Computed values

r²SCAN+rVV10 gives CuGdPbSe₃ in No. 63 a number of electrons in occupied 3d states per Cu atom of 9.7, an occupied Cu 3d band center relative to the valence band maximum of -1.89 eV, a number of electrons in occupied 4p states per Se atom of 4.7 and an occupied Se 4p band center relative to the valence band maximum of -2.67 eV.
r²SCAN gives Cu₅Pt₂ in No. 12 a first-neighbor distance r(Cu–Cu) of 2.50 Å and a first-neighbor distance r(Pt–Cu) of 2.56 Å.
HSE gives Pm₂Rb₃Te₆Tm in No. 12 (remark: 4f levels left out) a calculated minimum direct band gap of 2.53 eV.
r²SCAN predicts that Ba₃F₁₂Y₂ in No. 127 has an electric field gradient (EFG) V_zz at yttrium nuclei of -7.17 ×10²¹ V/m² and an asymmetry parameter of the electric field gradient at Y of 0.18.